AM05 gives Rh<sub>5</sub>Au (P4/mmm, no. 123) (at the lattice parameters of Rh<sub>5</sub>Ni) a DOS within ~0.2 eV of E<sub>F</sub> of 1.185 states/eV per atom.
vdW-DF predicts that SrCd<sub>5</sub>Bi<sub>4</sub> (P-3m1, no. 164) has a DOS within ~0.2 eV of E<sub>F</sub> of 0.269 states/eV per atom.
DFT (LDA) predicts that Hf4PtGa (I422) has a DOS within ~0.2 eV of E<sub>F</sub> of 1.026 states/eV per atom.
DFT-HSE06 predicts that Ti<sub>2</sub>Fe<sub>2</sub>Ir<sub>2</sub>SnAl (P-4m2, no. 115) (under uniaxial strain of -2% in the [110] direction) has a DOS within ~0.2 eV of E<sub>F</sub> of 0.112 states/eV per atom, a spin polarisation near the Fermi level of 91.60 %, a max. atomic spin moment m<sub>s</sub> of 1.074 μB, a strain energy per atom of 5.271 meV per atom and a stress along the uniaxial loading direction (positive for tension) of -6.150 GPa.
rev-vdW-DF2 predicts that TiNi<sub>2</sub>Si<sub>6</sub> (P-3m1, no. 164) (under biaxial strain of -3% in the (0001) plane, other dimensions fixed) has a DOS within ~0.2 eV of E<sub>F</sub> of 0.357 states/eV per atom.
DFT-HSE06 predicts that SrCuO<sub>2</sub> (Cmcm, no. 63) (under uniaxial strain of -2.4% in the [001] direction) has a DOS within ~0.2 eV of E<sub>F</sub> of 0.107 states/eV per atom.
vdW-DF3-opt1 gives CaPtGe<sub>2</sub> (R-3m, no. 166) (at the lattice parameters of BaPtGe<sub>2</sub>) a DOS within ~0.2 eV of E<sub>F</sub> of 0.321 states/eV per atom and an average v<sub>F</sub> of 7.166 10⁵ m/s.
PBEsol+SOC gives tetragonal YC<sub>2</sub> a DOS within ~0.2 eV of E<sub>F</sub> of 0.248 states/eV per atom and an average v<sub>F</sub> of 9.510 10⁵ m/s.
MS1 gives NiMo5Ir2 (P-4m2) (on the lattice of TiMo5Ir2) a DOS within ~0.2 eV of E<sub>F</sub> of 0.996 states/eV per atom.
DFT-r2SCAN gives KScRu2O6 (P4/mmm) (at 12 GPa) a DOS within ~0.2 eV of E<sub>F</sub> of 0.498 states/eV per atom.
r2SCAN-L gives TiCoCu (I4mm, no. 107) ((001) in-plane biaxial strain of +2.4%) a DOS within ~0.2 eV of E<sub>F</sub> of 0.746 states/eV per atom, an average v<sub>F</sub> of 2.161 10⁵ m/s, a spin polarisation near the Fermi level of -41.64 % and a max. atomic spin moment m<sub>s</sub> of 0.836 μB.
DFT-HSE06 gives NbSnS<sub>2</sub>Se<sub>2</sub> (P-3m1, no. 164) a DOS within ~0.2 eV of E<sub>F</sub> of 0.275 states/eV per atom.
DFT-PBEsol gives RuPtRhAl (F-43m) (on the lattice of RuPtNiAl) (remark: doubtful: the average over energy may be far from the value at the Fermi level itself, and can even change the other way) a DOS within ~0.2 eV of E<sub>F</sub> of 1.347 states/eV per atom.
r2SCAN-L predicts that ZnPbSi<sub>4</sub>N<sub>2</sub> (P-6m2, no. 187) has a DOS within ~0.2 eV of E<sub>F</sub> of 0.392 states/eV per atom.
DFT-HSE06 gives WSi (P2<sub>1</sub>3, no. 198) a DOS within ~0.2 eV of E<sub>F</sub> of 0.386 states/eV per atom.
DFT-r2SCAN predicts that RbAuF4 (P4/mmm) (on the lattice of CsAuF4) has a DOS within ~0.2 eV of E<sub>F</sub> of 0.156 states/eV per atom.